Bi₂O₂S (space group P3̄m1) by r2SCAN meta-GGA -> B/G ratio 2.40, longitudinal speed of sound 4.36 km s⁻¹, sound velocity vT (shear mode) 2.26 km s⁻¹, average acoustic velocity 2.52 km s⁻¹, Debye temperature θD 284 K, κph,min 0.71 W m⁻¹ K⁻¹
Al₃PtCa₂ (space group P6₃/mmc) by r2SCAN meta-GGA (remark: metallic, and in good metals electrons carry most of the heat) -> B/G ratio 1.42, longitudinal speed of sound 5.64 km s⁻¹, sound velocity vT (shear mode) 3.40 km s⁻¹, average acoustic velocity 3.76 km s⁻¹, Debye temperature θD 414 K, κph,min 0.95 W m⁻¹ K⁻¹
La₄SiAsS₂ (space group P2/m) by r²SCAN+rVV10 (remark: metallic, and in good metals electrons carry most of the heat) -> B/G ratio 1.70, longitudinal speed of sound 4.91 km s⁻¹, sound velocity vT (shear mode) 2.82 km s⁻¹, average acoustic velocity 3.13 km s⁻¹, Debye temperature θD 308 K, κph,min 0.64 W m⁻¹ K⁻¹
ScMg3Pd3 (space group R3m) by r2SCAN meta-GGA (remark: metallic, and in good metals electrons carry most of the heat) -> B/G ratio 3.25, longitudinal speed of sound 4.57 km s⁻¹, sound velocity vT (shear mode) 2.14 km s⁻¹, average acoustic velocity 2.40 km s⁻¹, Debye temperature θD 273 K, κph,min 0.71 W m⁻¹ K⁻¹
AlMn₄W (space group F4̄3m) by r2SCAN meta-GGA (remark: metallic, and in good metals electrons carry most of the heat) -> B/G ratio 1.65, longitudinal speed of sound 5.58 km s⁻¹, sound velocity vT (shear mode) 3.23 km s⁻¹, average acoustic velocity 3.59 km s⁻¹, Debye temperature θD 458 K, κph,min 1.2 W m⁻¹ K⁻¹
Hf3Au2In3 (space group P-62m) by r2SCAN meta-GGA (remark: metallic, and in good metals electrons carry most of the heat) -> B/G ratio 2.42, longitudinal speed of sound 3.84 km s⁻¹, sound velocity vT (shear mode) 1.98 km s⁻¹, average acoustic velocity 2.22 km s⁻¹, Debye temperature θD 240 K, κph,min 0.57 W m⁻¹ K⁻¹
Y₄C₂P (space group Cmcm) by r2SCAN meta-GGA -> B/G ratio 1.53, longitudinal speed of sound 6.18 km s⁻¹, sound velocity vT (shear mode) 3.65 km s⁻¹, average acoustic velocity 4.05 km s⁻¹, Debye temperature θD 444 K, κph,min 1.0 W m⁻¹ K⁻¹
Ag₃SiF₇ (space group Cm) by r2SCAN meta-GGA -> B/G ratio 4.09, longitudinal speed of sound 3.12 km s⁻¹, sound velocity vT (shear mode) 1.34 km s⁻¹, average acoustic velocity 1.51 km s⁻¹, Debye temperature θD 192 K, κph,min 0.59 W m⁻¹ K⁻¹
ZnMgTe₂ (space group P4̄m2) by r²SCAN+rVV10 -> B/G ratio 2.55, longitudinal speed of sound 3.82 km s⁻¹, sound velocity vT (shear mode) 1.94 km s⁻¹, average acoustic velocity 2.17 km s⁻¹, Debye temperature θD 206 K, κph,min 0.44 W m⁻¹ K⁻¹
Tl₆Si₂O₇ (space group P3̄) by r2SCAN meta-GGA -> B/G ratio 1.66, longitudinal speed of sound 2.30 km s⁻¹, sound velocity vT (shear mode) 1.33 km s⁻¹, average acoustic velocity 1.47 km s⁻¹, Debye temperature θD 157 K, κph,min 0.35 W m⁻¹ K⁻¹
Mn₄GeS₈ (space group R3̄m) by r2SCAN meta-GGA (remark: metallic, and in good metals electrons carry most of the heat) -> B/G ratio 1.35, longitudinal speed of sound 5.03 km s⁻¹, sound velocity vT (shear mode) 3.07 km s⁻¹, average acoustic velocity 3.39 km s⁻¹, Debye temperature θD 378 K, κph,min 0.87 W m⁻¹ K⁻¹
Al₉Pd₂La (space group I4₁/amd) by r2SCAN meta-GGA (remark: metallic, and in good metals electrons carry most of the heat) -> B/G ratio 2.35, longitudinal speed of sound 5.77 km s⁻¹, sound velocity vT (shear mode) 3.01 km s⁻¹, average acoustic velocity 3.36 km s⁻¹, Debye temperature θD 388 K, κph,min 0.99 W m⁻¹ K⁻¹